crystal  symmetry  theory  optical dielectric constant (real part, 633 nm)  imaginary part of the dielectric function at 633 nm
Ga1 Ni2 O4  Fd3̄m, #227  r²SCAN+U  -0.55  0.69